Calculated properties

crystal	system	method	ionization potential [eV]
Cs2F6TlV	(110) surface slab, around 13 angstroms thick, outermost fluorine swapped out for bromine	r²SCAN	5.15